Simulation summary

## amorphous indium gallium zinc oxide with an atomic ratio of In:Ga:Zn = 1:1:4, O atom (bonded to 1 In, 1 Ga and 1 Zn; 3.84 Å from the defect) at interstitial H (charge -1; as H on metal; nearest metals Zn at 1.6 Å, Zn at 1.8 Å, Zn at 2.7 Å, Zn at 3.0 Å and Ga at 3.1 Å)
r2SCAN meta-GGA results
remark: such values missed their lab check; a learned potential made the glass; usually not the lowest form at this charge
nuclear quadrupole coupling constant C_Q of ¹⁷O: 4.10 MHz
EFG asymmetry parameter η: 0.48

## product complex of the gas-phase ligand exchange Pt(CH3)3Cp + Al(CH3)3 → Pt(CH3)4 + Al(CH3)2Cp, singlet state
ωB97X-D3(BJ) results
distance between the Al and C atoms that become bonded in the reaction: 2.06 Å
Mayer bond order for the aluminum–carbon bond established in the course of the reaction: 1.07

## amorphous In-Zn oxide (In:Zn = 2:1), In atom (neighbours O at 2.06, 2.11, 2.19 and 2.33 Å; nearest metal In at 3.26 Å; 1.96 Å from the defect) with the most spin in its sphere at an O vacancy with one H 3.3 Å away (charge 0; as H on metal; the missing O was bonded to 1 In and 2 Zn; the metals nearest to the vacant site are In at 2.0 Å, In at 2.0 Å, In at 2.6 Å, In at 2.7 Å and In at 3.8 Å)
r2SCAN meta-GGA results
remark: a learned potential made the glass; it may ionize in a larger cell; this form is never the stable one in HSE06
s-channel spin population in the atom's projector augmented-wave sphere: 0.059 electrons
n_p↑ − n_p↓ within the atomic PAW sphere: 0.055 electrons
on-site d spin population (PAW sphere): 0.008 electrons

## pair of neutral Lu and Hg atoms in vacuum, spin-polarized (unrestricted), lowest state found
scalar-relativistic r²SCAN results
number of unpaired electrons (n_α − n_β) at r = 1 Å: 3
number of unpaired electrons (n_α − n_β) at r = 1.1 Å: 3
number of unpaired electrons (n_α − n_β) at r = 1.2 Å: 3
number of unpaired electrons (n_α − n_β) at r = 1.3 Å: 3
number of unpaired electrons (n_α − n_β) at r = 1.4 Å: 3
number of unpaired electrons (n_α − n_β) at r = 1.5 Å: 3

## argutite (germanium dioxide), H at an interstitial site next to As substituting for Ge, q = 0, point group C1
PBEsol at r²SCAN's lattice results
length of the defect's H-O bond: 1.006 Å
H···A distance (A = nearest acceptor faced by the defect H, here O): 1.825 Å

## Lu2Au2In in P4/mbm, (101) top surface, current along [010], single crystal with fully diffuse surfaces
RPBE + a Boltzmann size-effect model results
remark: not checked against measurements; its bulk resistivity comes from a calculation that missed its lab check; the phonons aren't converged; the lattice has imaginary phonons at 295 K in one or more functionals
thin-film resistivity at 295 K and 5 nm thickness: 71.5 uOhm cm
thin-film resistivity at 295 K and 10 nm thickness: 63.1 uOhm cm
thin-film resistivity at 295 K and 20 nm thickness: 59.0 uOhm cm

## a-In-Zn-O (cation ratio In:Zn = 1:5), Zn atom (bonded to 4 O; 3.12 Å from the defect) at interstitial H (charge -1; as a hydroxyl; nearest metals Zn at 2.3 Å, Zn at 2.3 Å, Zn at 2.5 Å, Zn at 2.5 Å and In at 2.6 Å)
r2SCAN meta-GGA results
remark: not checked against measurements; a learned potential made the glass; it may ionize in a larger cell; metals trap two of the electrons, and in HSE06 such forms are almost never as stable as charge +1; without the cell's charged background, about 0.2 eV higher per unit of positive charge; with the core hole its sign may differ
initial-state Zn 1s core-level binding energy shift relative to the Zn average in the defect-free film: 0.07 eV
defect-induced initial-state shift in the Zn 1s binding energy of the same atom: 0.00 eV

## beta-Si3N4 in P63/m, Ge on Si's site next to Hf on Si's site, charge -2, atom: Hf with 6 N at 1.92 to 2.71 Å, part of the defect
HSE06 ΔSCF on r²SCAN geometries results
remark: such values missed their lab check, which had only other elements; the frozen core may make Hf's shifts 10 to 20% too large
Hf 4f BE shift referenced to the hafnium-on-silicon defect with charge 0: -1.12 eV

## monoclinic gallium oxide, H at an interstitial site next to N substituting for O, 3-fold Ga-coordinated O site, mean distance 1.87 Å, total magnetic moment 1 μB for q = +1 and 0 μB for q = 0, metastable configuration for q = 0
HSE06 + one-dimensional multiphonon theory results
remark: one charge is never the lowest (negative U); the host also self-traps holes; such values missed their lab check badly, and real capture can be far faster
direct NMP hole capture cross section, 300 K, charge state 0: 1.2e-20 cm²
direct NMP hole capture cross section, 150 K, charge state 0: 3e-21 cm²
direct NMP hole capture cross section, 450 K, charge state 0: 6.5e-20 cm²
nonradiative hole capture coefficient at room temperature, direct multiphonon emission, for a centre initially in charge state 0: 7.1e-14 cm³/s
local Arrhenius activation energy of the cross-section for capturing a hole at charge 0, near 300 K: 0.09 eV

## the aqueous cleavage of the Si-N bond of Si(SiH3)3-NHSiH3 (a cluster model of silicon-rich nitride) by HF with H3O⁺, 3 further explicit waters, etchant at 1 mol/L, its parts already together, associative path
PBE0-D3(BJ)/SMD//B3LYP-D4 results
remark: this method missed its lab check; ωB97M-V's Si-N barriers are far below those from measured etch rates
Gibbs free energy barrier at 25 °C (largest rise from the reactants or any preceding minimum): 24.5 kJ mol⁻¹
log10(k_Eyring/s⁻¹) per bond at 25 °C with 1 mol/L pre-associated etchant: 8.5

## luzonite Ga3AlAs4 in P-43m, no. 215, Pd substituting for Al, alloy with ordered site occupancies
r²SCAN with HSE06 band edges results
lowest stable charge state: -2 e

## HfZrO4 in Pc, C on O's site next to Ti on Hf's site, polar orthorhombic phase, Hf and Zr in alternate (001) planes, charge +1, spin 1/2, on the O site with 2 Hf and 1 Zr at a mean 2.11 Å, about C1 symmetry, nucleus: Zr with 6 O at 2.03 to 2.28 Å and 1 C at 2.59 Å, 2.59 Å from the atom with the most spin
PBEsol on HSE06 geometries results
remark: hardly checked against measurements for such a metal; this charge is never the stable one; the isotropic part lacks core polarization
⁹¹Zr dipolar hyperfine term T (A∥ = a_iso + 2T): -9.22 MHz

## interstitial hydrogen near the interface between HfO2 and Ge(001), 3.8 Å into the amorphous HfO2 from interface 1, the upper (001) face of Ge against HfO2, bonded to 1 O at charge +1, bonded to 3 Hf at charge -1
HISS results
remark: one site in one model; a metastable level in HSE06; includes a wider rearrangement of the stack; its rebonding leaves an atom further out short of a bond; the same calculation in HSE06 missed its lab check
energy of the 0/-1 charge transition level above the valence-band maximum of germanium: 0.29 eV

## the aqueous cleavage of the Si-H bond of SiH(SiH3)2-H (a cluster model of silicon) by water, 6 further explicit waters, in pure water, associative path
PBE0-D3(BJ)/SMD//B3LYP-D4 results
remark: this method missed its lab check; in ωB97M-V/SMD it lies below a neighboring minimum, so is no barrier from that side
Gibbs activation energy ΔG‡ of TS1 measured from the separate reactants (2 H transfers with formation of the Si-O bond, 25 °C): 93.8 kJ mol⁻¹

## 4H-silicon carbide, H at an interstitial site next to vanadium substituting for Si, Si(k) site, total magnetization 1 μ_B (q = -1) and 2 μ_B (q = -2)
HSE06 hybrid DFT results
remark: such energies were too low in their lab check
vertical emission energy for radiative capture of an electron by the defect in charge state -1: 0.30 eV
optical ionization energy (vertical) for electron detrapping from charge -2: 1.01 eV
vertical photoluminescence energy for hole capture at charge -2: 2.13 eV
vertical absorption energy for exciting a valence band electron to the defect at charge -1: 2.84 eV

## V_O near the a-La2O3/a-HfO2 interface, 4-coordinated site (all La) in amorphous La2O3, 4.9 Å away from interface 1
r2SCAN meta-GGA results
remark: one site in one model; the glass itself may hold the carrier; a lower electronic state wasn't relaxed; the same calculation in HSE06 missed its lab check
thermodynamic charge-state transition energy (0/-1) measured from the valence band top of amorphous La2O3: 3.61 eV

## TaN (tantalum nitride) in P-6m2, no. 187, decohesion at a (10-10) layer of fluorine atoms substituting for nitrogen, WC-type, F at 2.95 atoms/nm² (1 per 4 primitive cells of the plane), neutral cell, cleavage between planes 1.70 Å apart, N outermost on one fracture face and Ta on the other
r2SCAN meta-GGA results
remark: r2SCAN probably overstates the clean faces' magnetism
decohesion stress at 2.2 Å opening without atomic relaxation: 0.63 GPa

## AlN (aluminum nitride), Zn substituting for Al next to Ti substituting for Al, most stable geometry for each charge state
r2SCAN meta-GGA results
remark: not checked against measurements
relaxation volume at charge -1, Fermi level at the top of the valence band: 8.4 Å³
relaxation volume at charge -1, Fermi level at the bottom of the conduction band: 1.6 Å³
biaxial strain coefficient of the formation energy ((001) plane, tensile strain positive) in charge state -1, Fermi energy at the valence-band maximum: -328 meV/%
lowest slope of formation energy vs. tensile strain among defect orientations, uniaxial stress along [100], charge -1, Fermi level at the valence band maximum: -120 meV/%
maximum strain derivative of the defect formation energy over orientations, uniaxial tension along [100], charge state -1, Fermi level at the VBM: -112 meV/%

## monoclinic zirconia in P21/c, no. 14, Sr substituting for Zr next to Si substituting for Zr, charge -2, atom: Sr with 7 O at 2.26 to 2.53 Å, part of the defect
r²SCAN ΔSCF results
remark: such values missed their lab check, which had only other elements
Sr 3d BE shift referenced to the strontium-on-zirconium defect with charge -2: 0.43 eV
Sr 3d initial-state CLS vs. Sr_Zr (q = -2): 0.38 eV
final-state screening term in ΔE_B(Sr 3d) relative to Sr_Zr(q = -2): 0.05 eV

## amorphous indium gallium zinc oxide with an atomic ratio of In:Ga:Zn = 2:3:1, In atom (bonded to 6 O at 2.09 to 2.49 Å), pristine, quenched model 7
LAK on r²SCAN geometries results
remark: such values missed their lab check, which had only other elements; a learned potential made the glass
¹¹⁵In NMR quadrupolar coupling parameter C_Q: 239 MHz

## zinc-blende SiGe, Sb substituting for Si next to P substituting for Ge, an ordered alloy, charge 0, atom: Sb with 3 Ge at 2.61 to 2.62 Å and 1 P at 3.24 Å, part of the defect
PBEsol ΔSCF on r²SCAN geometries results
remark: such values missed their lab check, which had only other elements; one k-point can split like atoms by about 0.3 eV
Sb 3d BE shift referenced to the antimony-on-silicon defect with charge +1: -0.93 eV

## splitting of surface-bound Si3H8 into adsorbed SiH3SiH2SiH2 and one hydrogen adatom on the silicon-terminated (10-12) face of TaSi2 precovered with 6.5 iodine atoms per square nanometer, in-plane cell area 1.53 nm²
optB88-vdW//rev-vdW-DF2 results
remark: the same calculation in rev-vdW-DF2 missed its lab check on clean surfaces' barriers; the surface itself rearranges; an adsorbed state may be short-lived; the search may have missed a lower arrangement of the layer; the barrier may be far too high, as the top wasn't joined to the reactant; no saddle, as the path falls straight to the products; further bonds break past the saddle
maximum energy along the proposed path relative to the separately adsorbed products: 1.14 eV

## baddeleyite-type hafnium oxide, O interstitial next to Zr substituting for Hf, charge -1, spin 1/2, about C1 symmetry, nucleus: O with 2 O at 2.03 to 2.31 Å, 2 Hf at 2.10 to 2.18 Å and 1 Zr at 2.35 Å, part of the defect and with the most spin
HSE06 hybrid DFT results
remark: this charge is never the stable one
principal component of A(¹⁷O) with the smallest absolute value: 39.5 MHz
¹⁷O HFC principal value A_ii (second largest in magnitude): 40.5 MHz
¹⁷O principal hyperfine coupling constant (largest in magnitude): -250 MHz
core-polarization contribution to the ¹⁷O isotropic hyperfine coupling constant: 84.2 MHz

## unmodified RuAl (110) surface, ordered monolayer of the phosphonic acid C11H25O4P (R-PO(OH)2 → RPO3H* + ½ H2, R = 11-hydroxyundecyl), molecules packed at 3.99 per nm², 1 to a cell
optB88-vdW on rev-vdW-DF2 geometries results
remark: this kind of calculation missed its lab check; r2SCAN+rVV10's magnetism here may be an artefact; such changes were mostly too negative; noisy by about 0.05 eV
coating-induced work function change: -0.78 eV